When the (010) surface of Mg5Rh6Bi (Cmmm) (13.2 Å film) is calculated with PBEsol, the near-Fermi-level density of states (DOS, window half-width ≈ 0.2 eV) is 0.462 states/eV per atom.
When the (1 1 0) facet of TiNbV (P4/nmm) (4.5 Å film) is calculated with LDA, the near-Fermi-level density of states (DOS, window half-width ≈ 0.2 eV) is 1.536 states/eV per atom.
We ran HISS on the (1 0 0) facet of Pd3Au2AgSn6 (C2/m) (6.6 Å film) and found that its near-Fermi-level density of states (DOS, window half-width ≈ 0.2 eV) is 0.325 states/eV per atom.
We ran HSE06 on the (001) surface of Au8Sn (I4/mmm) (6.1 Å film) and found that its near-Fermi-level density of states (DOS, window half-width ≈ 0.2 eV) is 0.238 states/eV per atom.
We ran HSE06 on a (100)-cut slab of ordered Hf0.8Ti0.2C (about 7 Å thick ({310} on the underlying cubic axes), with B for the outermost C) and found that its near-Fermi-level density of states (DOS, window half-width ≈ 0.2 eV) is 0.199 states/eV per atom.
We ran HSE06 on the (0 0 1) facet of BaPt4In6 (I-42m) (14.9 Å film) and found that its near-Fermi-level density of states (DOS, window half-width ≈ 0.2 eV) is 0.410 states/eV per atom.
When CsPtF6 (R-3m) is calculated with vdW-DF3-opt2, the near-Fermi-level density of states (DOS, window half-width ≈ 0.2 eV) is 1.652 states/eV per atom.
When the (0001) facet of Fr3As (P63/mmc) (11.3 Å film) is calculated with PBEsol, the near-Fermi-level density of states (DOS, window half-width ≈ 0.2 eV) is 0.722 states/eV per atom.